zircon-type calcium chromate by r2SCAN+rVV10 => calculated density 3.22 g/cm3, energy above the convex hull of competing phases -167 meV per atom, cohesive energy E<sub>c</sub> 5.46 eV/atom; vs experiment: density = 3.12 g/cm³
Ta<sub>4</sub>Nb<sub>3</sub>W [P4/mmm, #123] by r2SCAN => calculated density 13.91 g/cm3, energy above the convex hull of competing phases 18 meV per atom, cohesive energy E<sub>c</sub> 7.40 eV/atom, DOS at E<sub>F</sub> 1.17 per eV per atom
Ti<sub>2</sub>Ta<sub>2</sub>NbC<sub>5</sub> [R3m, #160] by r2SCAN => calculated density 9.41 g/cm3, cohesive energy E<sub>c</sub> 7.79 eV/atom, DOS at E<sub>F</sub> 0.29 per eV per atom
Co<sub>3</sub>PdN [Pm-3m, #221] by r2SCAN => calculated density 9.06 g/cm3, energy above the convex hull of competing phases -8 meV per atom, cohesive energy E<sub>c</sub> 4.63 eV/atom, DOS at E<sub>F</sub> 0.77 per eV per atom
BaMn(AsO<sub>4</sub>)<sub>2</sub> [C2/m, #12] by r2SCAN+U => calculated density 4.65 g/cm3, energy above the convex hull of competing phases 3 meV per atom
CuIn<sub>7</sub>Nb<sub>8</sub>F<sub>48</sub> [R-3, #148] by r2SCAN => calculated density 3.46 g/cm3, energy above the convex hull of competing phases 39 meV per atom, cohesive energy E<sub>c</sub> 4.74 eV/atom
Ga4As2O9 [Pbam] by r2SCAN => calculated density 5.15 g/cm3, energy above the convex hull of competing phases 11 meV per atom, cohesive energy E<sub>c</sub> 4.65 eV/atom
CaCu<sub>6</sub>Ga<sub>6</sub> [Immm, #71] by r2SCAN => calculated density 7.46 g/cm3, energy above the convex hull of competing phases -4 meV per atom, cohesive energy E<sub>c</sub> 3.51 eV/atom, DOS at E<sub>F</sub> 0.29 per eV per atom
CuPt<sub>2</sub>S<sub>4</sub> [P2/m, #10] by r2SCAN => calculated density 7.71 g/cm3, energy above the convex hull of competing phases -8 meV per atom, cohesive energy E<sub>c</sub> 4.31 eV/atom
AgGaSnTe4 [I-4] by r2SCAN+rVV10 => calculated density 5.79 g/cm3, energy above the convex hull of competing phases 11 meV per atom, cohesive energy E<sub>c</sub> 3.04 eV/atom
ordered Hf<sub>0.5</sub>Ti<sub>2.5</sub>N<sub>2</sub> [C2/m, #12] by r2SCAN+rVV10 => calculated density 6.72 g/cm3, energy above the convex hull of competing phases 77 meV per atom, cohesive energy E<sub>c</sub> 6.71 eV/atom, DOS at E<sub>F</sub> 0.51 per eV per atom
Fe2Co5Si [R-3m] by revTPSS => calculated density 8.44 g/cm3, DOS at E<sub>F</sub> 0.89 per eV per atom